Relaxed structures from a DFT study of these cases:
- the reaction Cu* + CNCH3(g) → Cu(CNCH3)* at a top Cu atom (originally bonded to 4 Cl) on CuCl2(001)
- the reaction Cu(CNCH3)* + 2 Cl* → Cu vacancy + CuCl2(CNCH3)(g) at a top Cu atom (originally bonded to 4 Cl) on CuCl2(001)
- the reaction Cu* + 2 Cl* → Cu vacancy + CuCl2(g) at a top Cu atom (originally bonded to 4 Cl) on CuCl2(001)
- the reaction Cu* + 2 Cl* + CNCH3(g) → Cu vacancy + CuCl2(CNCH3)(g) at a top Cu atom (originally bonded to 4 Cl) on CuCl2(001)
- the etch reaction CuCl2(s) + CNCH3(g) → CuCl2(CNCH3)(g) of bulk CuCl2 (C2/m)
- a top Cu atom (originally bonded to 4 Cl) carrying 1 CNCH3 on CuCl2(001)

They can include metastable forms and reference structures, such as a clean host or a free molecule. Learned potentials proposed many of the starting structures, and made any amorphous part.

A slab (2 C, 60 Cl, 30 Cu, 3 H and 1 N atoms, net moment 2 μB), relaxed in r2SCAN+rVV10 with the first 30 atoms held:
96
Lattice="13.0369 0 0 -2.5868 12.7777 0 0 0 27.5" pbc="T T F"
Cl 9.778 0.508 6
Cl 6.129 1.36 6
Cl 2.48 2.212 6.001
Cl 11.868 3.064 6
Cl 8.219 3.916 6
Cl 4.57 4.767 6.001
Cl 0.921 5.619 6
Cl 10.309 6.471 6
Cl 6.66 7.323 6.001
Cl 3.011 8.175 6
Cl -0.638 9.027 6
Cl 8.75 9.879 6
Cl 5.101 10.73 6
Cl 1.452 11.582 6
Cl -2.197 12.434 6.001
Cu 4.473 0.582 7.36
Cu 0.824 1.434 7.36
Cu 10.212 2.286 7.36
Cu 6.563 3.138 7.36
Cu 2.914 3.989 7.36
Cu -0.735 4.841 7.36
Cu 8.653 5.693 7.36
Cu 5.004 6.545 7.36
Cu 1.355 7.397 7.36
Cu 10.743 8.249 7.36
Cu 7.094 9.1 7.36
Cu 3.445 9.952 7.36
Cu -0.204 10.804 7.36
Cu 9.184 11.656 7.36
Cu 5.535 12.508 7.36
Cl 12.208 0.654 8.719
Cl 8.557 1.506 8.718
Cl 4.907 2.359 8.715
Cl 1.256 3.21 8.719
Cl 10.65 4.061 8.718
Cl 6.996 4.914 8.715
Cl 3.345 5.762 8.715
Cl -0.3 6.617 8.72
Cl 9.086 7.468 8.717
Cl 5.448 8.321 8.723
Cl 1.791 9.166 8.72
Cl -1.856 10.029 8.72
Cl 7.53 10.877 8.718
Cl 3.885 11.732 8.718
Cl 0.231 12.579 8.72
Cl 4.907 0.208 11.71
Cl 1.276 1.099 11.736
Cl 10.664 1.961 11.73
Cl 7.016 2.729 11.685
Cl 3.358 3.618 11.744
Cl -0.293 4.506 11.741
Cl 9.024 5.408 11.699
Cl 11.223 7.884 11.725
Cl 3.887 9.604 11.744
Cl 0.243 10.452 11.722
Cl 9.655 11.319 11.748
Cl 6.007 12.163 11.723
Cl 5.497 6.057 11.768
Cl 1.862 7.019 11.783
Cl 7.669 8.76 11.836
Cu 7.198 4.683 12.869
Cu 9.349 7.289 12.913
Cu 8.957 1.21 13.043
Cu 5.346 1.988 13.048
Cu 12.653 0.332 13.08
Cu 1.717 2.868 13.097
Cu 11.082 3.743 13.091
Cu 3.874 5.41 13.114
Cu 0.155 6.269 13.106
Cu 2.268 8.828 13.095
Cu -1.4 9.665 13.073
Cu 7.94 10.577 13.064
Cu 4.335 11.375 13.073
Cu 0.684 12.206 13.088
Cl 7.327 0.409 14.418
Cl 3.71 1.204 14.444
Cl 9.442 2.943 14.439
Cl 5.8 3.736 14.42
Cl 0.073 2.09 14.461
Cl 2.18 4.636 14.459
Cl 11.539 5.492 14.463
Cl 7.877 6.258 14.485
Cl 0.614 8.046 14.467
Cl 10.003 8.859 14.452
Cl 6.217 10.002 14.495
Cl 2.665 10.61 14.452
Cl -0.966 11.429 14.462
Cl 8.429 12.318 14.454
Cl 4.285 7.125 14.652
Cu 6.305 7.837 15.186
C 7.435 8.395 16.608
N 8.254 8.904 17.244
H 9.565 10.461 17.239
H 10.181 8.94 17.931
C 9.318 9.599 17.86
H 9.013 9.928 18.852

A slab (2 C, 60 Cl, 30 Cu, 3 H and 1 N atoms, net moment 28 μB), relaxed in r2SCAN+rVV10 with the first 30 atoms held:
96
Lattice="13.0369 0 0 -2.5868 12.7777 0 0 0 27.5" pbc="T T F"
Cl 9.778 0.508 6
Cl 6.129 1.36 6
Cl 2.48 2.212 6.001
Cl 11.868 3.064 6
Cl 8.219 3.916 6
Cl 4.57 4.767 6.001
Cl 0.921 5.619 6
Cl 10.309 6.471 6
Cl 6.66 7.323 6.001
Cl 3.011 8.175 6
Cl -0.638 9.027 6
Cl 8.75 9.879 6
Cl 5.101 10.73 6
Cl 1.452 11.582 6
Cl -2.197 12.434 6.001
Cu 4.473 0.582 7.36
Cu 0.824 1.434 7.36
Cu 10.212 2.286 7.36
Cu 6.563 3.138 7.36
Cu 2.914 3.989 7.36
Cu -0.735 4.841 7.36
Cu 8.653 5.693 7.36
Cu 5.004 6.545 7.36
Cu 1.355 7.397 7.36
Cu 10.743 8.249 7.36
Cu 7.094 9.1 7.36
Cu 3.445 9.952 7.36
Cu -0.204 10.804 7.36
Cu 9.184 11.656 7.36
Cu 5.535 12.508 7.36
Cl 12.205 0.656 8.72
Cl 8.557 1.507 8.718
Cl 4.903 2.36 8.716
Cl 1.256 3.212 8.718
Cl 10.646 4.064 8.719
Cl 6.997 4.914 8.715
Cl 3.343 5.768 8.714
Cl -0.3 6.618 8.72
Cl 9.087 7.473 8.717
Cl 5.447 8.317 8.725
Cl 1.79 9.174 8.72
Cl -1.86 10.027 8.719
Cl 7.529 10.88 8.718
Cl 3.88 11.73 8.719
Cl 0.228 12.582 8.718
Cl 4.833 0.241 11.716
Cl 1.207 1.134 11.739
Cl 10.592 1.998 11.735
Cl 6.962 2.754 11.694
Cl 3.292 3.661 11.74
Cl -0.359 4.545 11.748
Cl 8.971 5.435 11.705
Cl 11.147 7.924 11.745
Cl 0.172 10.476 11.74
Cl 5.437 6.075 11.752
Cl 1.792 7.058 11.792
Cl 3.831 9.642 11.77
Cl 9.577 11.357 11.769
Cl 5.939 12.191 11.751
Cl 7.586 8.806 11.878
Cu 7.144 4.716 12.87
Cu 9.274 7.321 12.929
Cu 12.592 0.378 13.089
Cu 8.89 1.252 13.055
Cu 5.283 2.012 13.056
Cu 1.655 2.913 13.097
Cu 11.01 3.779 13.095
Cu 3.817 5.44 13.114
Cu 0.087 6.314 13.111
Cu 2.204 8.862 13.114
Cu -1.471 9.699 13.098
Cu 7.878 10.619 13.102
Cu 4.264 11.408 13.098
Cu 0.617 12.242 13.101
Cl 7.252 0.449 14.432
Cl 3.635 1.247 14.447
Cl 9.372 2.984 14.449
Cl 5.73 3.776 14.418
Cl 0.01 2.133 14.468
Cl 2.126 4.683 14.46
Cl 11.475 5.528 14.473
Cl 7.801 6.288 14.478
Cl 0.544 8.08 14.482
Cl 9.927 8.896 14.478
Cl 2.597 10.65 14.476
Cl -1.04 11.466 14.476
Cl 8.368 12.373 14.463
Cl 4.223 7.18 14.621
Cl 6.203 10.055 14.583
Cu 6.237 7.88 15.215
C 7.378 8.289 16.678
N 8.233 8.641 17.369
H 9.931 9.765 17.427
C 9.358 9.11 18.083
H 9.971 8.261 18.381
H 9.028 9.659 18.963

A slab (2 C, 60 Cl, 30 Cu, 3 H and 1 N atoms), relaxed in r2SCAN+rVV10 with the first 30 atoms held:
96
Lattice="13.0369 0 0 -2.5868 12.7777 0 0 0 27.5" pbc="T T F"
Cl 9.778 0.508 6
Cl 6.129 1.36 6
Cl 2.48 2.212 6.001
Cl 11.868 3.064 6
Cl 8.219 3.916 6
Cl 4.57 4.767 6.001
Cl 0.921 5.619 6
Cl 10.309 6.471 6
Cl 6.66 7.323 6.001
Cl 3.011 8.175 6
Cl -0.638 9.027 6
Cl 8.75 9.879 6
Cl 5.101 10.73 6
Cl 1.452 11.582 6
Cl -2.197 12.434 6.001
Cu 4.473 0.582 7.36
Cu 0.824 1.434 7.36
Cu 10.212 2.286 7.36
Cu 6.563 3.138 7.36
Cu 2.914 3.989 7.36
Cu -0.735 4.841 7.36
Cu 8.653 5.693 7.36
Cu 5.004 6.545 7.36
Cu 1.355 7.397 7.36
Cu 10.743 8.249 7.36
Cu 7.094 9.1 7.36
Cu 3.445 9.952 7.36
Cu -0.204 10.804 7.36
Cu 9.184 11.656 7.36
Cu 5.535 12.508 7.36
Cl 12.207 0.654 8.721
Cl 8.561 1.505 8.719
Cl 4.91 2.359 8.718
Cl 1.263 3.205 8.718
Cl 10.653 4.058 8.72
Cl 6.999 4.912 8.716
Cl 3.348 5.765 8.715
Cl -0.295 6.615 8.721
Cl 9.091 7.469 8.717
Cl 5.446 8.31 8.725
Cl 1.79 9.168 8.721
Cl -1.858 10.026 8.718
Cl 7.537 10.878 8.722
Cl 3.888 11.73 8.721
Cl 0.23 12.575 8.719
Cl 4.855 0.231 11.71
Cl 10.615 1.994 11.744
Cl 6.989 2.75 11.694
Cl 8.973 5.439 11.721
Cl 11.182 7.918 11.733
Cl 0.192 10.48 11.735
Cl 1.229 1.127 11.751
Cl 3.324 3.655 11.758
Cl -0.333 4.545 11.758
Cl 5.468 6.075 11.772
Cl 1.824 7.055 11.8
Cl 3.842 9.648 11.765
Cl 9.598 11.35 11.79
Cl 5.962 12.195 11.756
Cl 7.589 8.784 11.927
Cu 7.161 4.7 12.881
Cu 9.309 7.334 12.926
Cu 5.293 2.015 13.042
Cu 12.619 0.372 13.113
Cu 8.925 1.252 13.069
Cu 1.672 2.907 13.107
Cu 11.045 3.769 13.111
Cu 3.842 5.454 13.13
Cu 0.129 6.296 13.13
Cu 2.224 8.865 13.116
Cu -1.464 9.703 13.074
Cu 7.869 10.63 13.115
Cu 4.281 11.406 13.099
Cu 0.633 12.25 13.089
Cl 7.27 0.453 14.429
Cl 3.658 1.236 14.447
Cl 5.757 3.761 14.421
Cl 0.03 2.136 14.483
Cl 9.395 2.981 14.461
Cl 2.145 4.683 14.468
Cl 11.503 5.528 14.478
Cl 7.826 6.25 14.522
Cl 0.582 8.069 14.491
Cl 9.969 8.892 14.472
Cl 2.606 10.656 14.469
Cl -1.009 11.458 14.47
Cl 8.391 12.371 14.496
Cl 6.112 10.097 14.562
Cl 4.283 7.176 14.657
Cu 6.335 7.914 15.116
C 7.477 8.432 16.538
N 8.275 8.857 17.254
H 9.878 10.109 17.325
C 9.343 9.425 17.984
H 10.012 8.632 18.314
H 8.949 9.966 18.843

A slab (2 C, 60 Cl, 30 Cu, 3 H and 1 N atoms, net moment 30 μB), relaxed in r2SCAN+rVV10 with the first 30 atoms held:
96
Lattice="13.0369 0 0 -2.5868 12.7777 0 0 0 27.5" pbc="T T F"
Cl 9.778 0.508 6
Cl 6.129 1.36 6
Cl 2.48 2.212 6.001
Cl 11.868 3.064 6
Cl 8.219 3.916 6
Cl 4.57 4.767 6.001
Cl 0.921 5.619 6
Cl 10.309 6.471 6
Cl 6.66 7.323 6.001
Cl 3.011 8.175 6
Cl -0.638 9.027 6
Cl 8.75 9.879 6
Cl 5.101 10.73 6
Cl 1.452 11.582 6
Cl -2.197 12.434 6.001
Cu 4.473 0.582 7.36
Cu 0.824 1.434 7.36
Cu 10.212 2.286 7.36
Cu 6.563 3.138 7.36
Cu 2.914 3.989 7.36
Cu -0.735 4.841 7.36
Cu 8.653 5.693 7.36
Cu 5.004 6.545 7.36
Cu 1.355 7.397 7.36
Cu 10.743 8.249 7.36
Cu 7.094 9.1 7.36
Cu 3.445 9.952 7.36
Cu -0.204 10.804 7.36
Cu 9.184 11.656 7.36
Cu 5.535 12.508 7.36
Cl 12.205 0.653 8.722
Cl 8.56 1.505 8.719
Cl 4.903 2.362 8.715
Cl 1.255 3.211 8.718
Cl 10.646 4.063 8.72
Cl 6.999 4.914 8.713
Cl 3.341 5.77 8.712
Cl -0.301 6.619 8.72
Cl 9.085 7.475 8.719
Cl 5.447 8.317 8.725
Cl 1.788 9.176 8.718
Cl -1.861 10.029 8.718
Cl 7.534 10.873 8.726
Cl 3.88 11.731 8.717
Cl 0.226 12.585 8.715
Cl 4.835 0.256 11.683
Cl 6.995 2.745 11.678
Cl 3.302 3.664 11.722
Cl -0.338 4.548 11.741
Cl 8.973 5.454 11.711
Cl 5.481 6.049 11.704
Cl 11.151 7.931 11.733
Cl 3.814 9.69 11.734
Cl 0.156 10.502 11.709
Cl 1.19 1.123 11.754
Cl 10.617 1.993 11.75
Cl 1.819 7.069 11.769
Cl 9.53 11.33 11.849
Cl 5.954 12.21 11.758
Cl 7.482 8.74 12.179
Cu 7.149 4.73 12.86
Cu 8.878 1.293 13.041
Cu 5.272 2.04 13.01
Cu 9.352 7.281 12.997
Cu 12.596 0.366 13.145
Cu 1.672 2.921 13.096
Cu 11.056 3.768 13.111
Cu 3.844 5.471 13.078
Cu 0.137 6.303 13.112
Cu 2.216 8.877 13.092
Cu -1.467 9.716 13.076
Cu 4.232 11.46 13.069
Cu 0.606 12.269 13.067
Cu 7.805 10.67 13.221
Cl 7.22 0.507 14.407
Cl 3.631 1.272 14.417
Cl 5.727 3.792 14.381
Cl 2.15 4.719 14.435
Cl 2.544 10.702 14.429
Cl 0.025 2.16 14.481
Cl 9.389 3 14.451
Cl 11.512 5.53 14.471
Cl 4.338 7.214 14.545
Cl 0.59 8.076 14.472
Cl 10.033 8.855 14.517
Cl -1.03 11.481 14.464
Cl 7.861 6.223 14.57
Cl 5.973 10.224 14.629
Cl 8.387 12.4 14.57
Cu 6.428 8.013 14.902
C 7.493 8.571 16.395
N 8.206 9.06 17.158
H 9.185 10.781 17.646
H 10.158 9.29 17.702
C 9.186 9.728 17.926
H 8.96 9.62 18.985

A slab (2 C, 60 Cl, 30 Cu, 3 H and 1 N atoms, net moment 30 μB), relaxed in r2SCAN+rVV10 with the first 30 atoms held:
96
Lattice="13.0369 0 0 -2.5868 12.7777 0 0 0 27.5" pbc="T T F"
Cl 9.778 0.508 6
Cl 6.129 1.36 6
Cl 2.48 2.212 6.001
Cl 11.868 3.064 6
Cl 8.219 3.916 6
Cl 4.57 4.767 6.001
Cl 0.921 5.619 6
Cl 10.309 6.471 6
Cl 6.66 7.323 6.001
Cl 3.011 8.175 6
Cl -0.638 9.027 6
Cl 8.75 9.879 6
Cl 5.101 10.73 6
Cl 1.452 11.582 6
Cl -2.197 12.434 6.001
Cu 4.473 0.582 7.36
Cu 0.824 1.434 7.36
Cu 10.212 2.286 7.36
Cu 6.563 3.138 7.36
Cu 2.914 3.989 7.36
Cu -0.735 4.841 7.36
Cu 8.653 5.693 7.36
Cu 5.004 6.545 7.36
Cu 1.355 7.397 7.36
Cu 10.743 8.249 7.36
Cu 7.094 9.1 7.36
Cu 3.445 9.952 7.36
Cu -0.204 10.804 7.36
Cu 9.184 11.656 7.36
Cu 5.535 12.508 7.36
Cl 12.202 0.661 8.715
Cl 8.55 1.513 8.715
Cl 4.904 2.361 8.719
Cl 1.264 3.211 8.723
Cl 10.646 4.064 8.72
Cl 6.99 4.917 8.719
Cl 3.357 5.762 8.73
Cl -0.294 6.613 8.722
Cl 9.092 7.465 8.714
Cl 5.444 8.315 8.726
Cl 1.788 9.171 8.719
Cl -1.861 10.028 8.715
Cl 7.521 10.885 8.71
Cl 3.873 11.733 8.715
Cl 0.228 12.584 8.717
Cl 4.805 0.327 11.749
Cl 1.22 1.159 11.738
Cl 10.555 1.98 11.706
Cl 8.957 5.395 11.718
Cl 11.229 7.892 11.704
Cl 7.717 8.696 11.654
Cl 3.718 9.653 11.731
Cl 0.175 10.52 11.715
Cl 9.602 11.342 11.666
Cl 5.878 12.181 11.685
Cl 6.874 2.859 11.756
Cl -0.359 4.514 11.755
Cl 1.76 7.034 11.838
Cl 3.323 3.802 11.95
Cl 5.372 6.5 12.523
Cu 9.299 7.324 12.87
Cu 7.883 10.498 12.948
Cu 12.566 0.315 13.038
Cu -1.487 9.72 13.036
Cu 8.942 1.138 13.078
Cu 5.259 2.054 13.149
Cu 11.019 3.724 13.096
Cu -0.024 6.345 13.077
Cu 2.105 8.892 13.107
Cu 4.289 11.338 13.113
Cu 0.595 12.282 13.102
Cu 1.594 2.884 13.159
Cu 7.4 4.548 13.151
Cu 3.545 5.526 13.447
Cl 6.18 9.818 14.295
Cl 8.291 12.289 14.348
Cl 7.285 0.377 14.439
Cl 9.361 2.929 14.445
Cl 9.881 8.93 14.378
Cl -1.082 11.488 14.431
Cl 3.616 1.252 14.512
Cl -0.096 2.05 14.456
Cl 11.422 5.496 14.462
Cl 0.404 8.126 14.451
Cl 2.562 10.655 14.473
Cl 5.824 3.735 14.604
Cl 7.988 6.263 14.583
Cu 5.873 7.368 14.594
Cl 1.912 4.55 14.652
Cl 3.625 7.192 15.024
C 6.25 7.812 16.424
N 6.529 8.209 17.471
H 7.126 9.839 18.544
C 6.906 8.784 18.704
H 7.791 8.275 19.081
H 6.089 8.68 19.416

A molecule (2 C, 2 Cl, 1 Cu, 3 H and 1 N atoms, net moment 1 μB), relaxed in r2SCAN+rVV10:
9
pbc="F F F"
Cu 1.361 1.235 -1.68
Cl 2.831 2.295 -0.601
Cl 0.595 0.816 -3.598
C 0.337 0.305 -0.432
N -0.293 -0.266 0.35
C -1.062 -0.963 1.308
H -2.096 -1.014 0.97
H -0.664 -1.969 1.422
H -1.01 -0.438 2.26
